Computed values

SOGGA predicts that a neutral vacant Ni site in SrCa$_2$LaNi (P4/mmm) (30-atom cell) has a density of electronic states g(E) within roughly 0.4 eV on either side of the Fermi level of 1.021 states/eV per atom.
hybrid DFT (HSE06) predicts that the (10$\bar{1}$0) surface of Sc$_3$Ga (P6$_3$/mmc) (10.7 Å film) has a density of electronic states g(E) within roughly 0.2 eV on either side of the Fermi level of 0.952 states/eV per atom.